Simulation summary

Crystal  Symmetry  System  Theory  Remark  Defect formation energy [eV]
tetragonal Mg6CrMnO8  #123  neutral interstitial O (O_i), 32-atom supercell, elemental reference states  hybrid DFT (HSE06)  doubtful: it includes the strain energy of another functional's geometry  1.74
orthorhombic BaMg2S3  #71  neutral Mg monovacancy (V_Mg), 30-atom supercell, elemental reference states  DFT (PBEsol)  doubtful  5.37
cubic ZnCd3Se4  #215  neutral Se monovacancy (V_Se), 32-atom supercell, elemental reference states  DFT (r2SCAN)  -  2.84
monoclinic Mo2Se3Te  #6  neutral Mo monovacancy (V_Mo) (next to 2 Mo, 5 Se and 1 Te), 24-atom supercell, elemental reference states  DFT-LDA  doubtful: it includes the strain energy of another functional's geometry  2.87
tetragonal Pb2Sn2S3Se  #99  neutral antisite S on the Se sublattice (S_Se), 32-atom supercell, elemental reference states  DFT (r2SCAN)  -  -0.11
hexagonal LaAuSi  #194  neutral Si monovacancy (V_Si), 24-atom supercell, elemental reference states  DFT (r2SCAN)  -  2.05
tetragonal VNi  #129  neutral antisite Ni on the vanadium sublattice (Ni_V), supercell size: 32 atoms, chemical potential limit: Ni-rich  r²SCAN+rVV10  -  0.49
orthorhombic ZrTiW2Si8  #21  neutral Si monovacancy (V_Si) (next to 5 Si, 2 Ti, 2 W and 1 Zr), 24-atom supercell, elemental reference states  PET-MAD-S 1.6 (machine-learned potential)  -  1.20
tetragonal Mg2NbIn  #123  neutral In monovacancy (V_In), 32-atom supercell, elemental reference states  hybrid DFT (HSE06)  doubtful: it includes the strain energy of another functional's geometry  3.01
trigonal Hf5S2Se6Te2  #156  neutral Te monovacancy (V_Te) (site 2 of 2), 45-atom supercell, elemental reference states  r²SCAN+D3(BJ)  -  2.99
orthorhombic PbTi2O5  #59  neutral Ti monovacancy (V_Ti), 32-atom supercell, elemental reference states  DFT (r2SCAN)  -  13.18
Ni3Cu  I4/mmm  neutral Ni vacancy (site 2 of 3), 32-atom cell, Ni-rich  DFT (r2SCAN)  -  1.40
Mg3HfZr12  P4/mmm  neutral Mg-on-Zr antisite (site 5 of 5), 32-atom cell, from the pure elements  r²SCAN+D3(BJ)-ATM  -  0.38
orthorhombic Zr3Ti3Au2  #25  neutral Au monovacancy (V_Au) (site 2 of 2), 32-atom supercell, elemental reference states  vdW-DF3-opt2  doubtful: it includes the strain energy of another functional's geometry  4.13
rhombohedral ScIn2AlO6  #146  neutral antisite In on the Al sublattice (In_Al), 40-atom supercell, elemental reference states  rev-vdW-DF2  doubtful: it includes the strain energy of another functional's geometry  4.38
BeCu2Cl4  I-42m  neutral Cl vacancy, 35-atom cell, from the pure elements  BEEF-vdW  doubtful: it includes the strain energy of another functional's geometry  3.26
cubic Ti6ZnSn  #200  neutral H interstitial (H_i), 32-atom supercell, elemental reference states  OFR2  doubtful: it includes the strain energy of another functional's geometry  -0.63
triclinic Sr3Ga8  #2  neutral Sr monovacancy (V_Sr) (14-fold site), supercell size: 44 atoms, chemical potential limit: Ga-rich  DFT (PBEsol)  -  1.33
Nb2InC MAX phase  #194  neutral Nb monovacancy (V_Nb), 32-atom supercell, elemental reference states  MACE-MPA-0 (machine-learned potential)  -  3.38
hexagonal PdAuAg6  #187  neutral Ag monovacancy (V_Ag) (site 2 of 2), 24-atom supercell, elemental reference states  AM05  doubtful: it includes the strain energy of another functional's geometry  1.42
orthorhombic In4Al3As4Sb3  #44  neutral antisite Sb on the As sublattice (Sb_As) (site 1 of 4), 28-atom supercell, elemental reference states  hybrid DFT (HSE06)  doubtful: it includes the strain energy of another functional's geometry  0.46
tetragonal Sc9HfAl2  #123  neutral antisite Sc on the Al sublattice (Sc_Al), 24-atom supercell, elemental reference states  DFT (PBEsol)  -  1.56
trigonal MgY2S3  #164  neutral interstitial Y (Y_i), 24-atom supercell, elemental reference states  SCAN  doubtful: it includes the strain energy of another functional's geometry  4.65
parkerite-type Ni3Bi2Se2  -  neutral antisite Se on the Bi sublattice (Se_Bi) (site 1 of 2), 28-atom supercell, elemental reference states  DFT (r2SCAN)  -  0.16